Simulation summary

## BaAuBiSe3 [P21/m]
PBEsol results
volume: 27.9 Å³ per atom

## Be12Au [I4/mmm], neutral interstitial H atom (H_i), 52-atom supercell
PBEsol results
DOS near EF (about ±0.4 eV): 0.224 states/eV per atom

## Hf4CuGa [P4/mcc], (101) surface plane, 8.1 Å thin film
r2SCAN results
work function φ: 3.72 eV

## VCo8 [I4/mmm]
r2SCAN results
remark: doubtful
C13: 154.2 GPa
C33: 270.1 GPa
C44: 162.2 GPa
max. atomic spin moment ms: 1.771 μ_B
Poisson's ratio (Voigt–Reuss–Hill average): 0.264
longitudinal wave speed cL in a polycrystal: 6.241 km s⁻¹

## CuAlSnSe4 [Imma], Hg incorporated on the Cu sublattice (HgCu), 1 out of 4
r2SCAN results
unit cell dimension a: 7.630 Å
lattice parameter b: 7.738 Å
c lattice constant: 10.96 Å
average distance from the dopant site to its 4 nearest neighbors: 2.619 Å
relative change in volume per atom: 3.483 %

## Ag2HgSnSe4 [Pmn21], Mo substituting for Ag, 1 in 8
PBEsol results
calculated highest occupied to lowest unoccupied eigenvalue gap: 0.060 eV

## MgCuInTe3 [Cm], (010) surface plane, 8.9 Å thin film
HSE03 results
ionization potential: 5.46 eV

## Y3ZnGa2 [P-3m1], (10-10) surface plane, 8.6 Å thin film
r2SCAN results
DOS near EF (about ±0.2 eV): 0.615 states/eV per atom

## Ba7Sb4O [C2/m], (010) surface plane, 8.5 Å thin film
PBEsol results
calculated band gap Eg: 0.51 eV

## L12 TiCo3, (311) surface plane, 5.3 Å thin film
r2SCAN results
remark: doubtful
DOS near EF (about ±0.2 eV): 0.712 states/eV per atom
spin polarisation near the Fermi level: -44.76 %
max. atomic spin moment ms: 1.878 μ_B

## CaPd2NiGa4 [R-3m], (10-10) surface, 3.6 Å film
HISS results
calculated band gap Eg: 0.00 eV

## ordered InSe0.75S0.25 [Pm], neutral missing S atom (VS), 32-atom supercell, referenced to the pure elements
r2SCAN+D3(BJ) results
defect formation enthalpy ΔHf: 2.83 eV